Calculated properties

CsSrH₂F in P4/mmm, #123
functional: r2SCAN
remark: without LO-TO splitting
maximum zone-center phonon frequency (no LO-TO splitting): 1049 cm⁻¹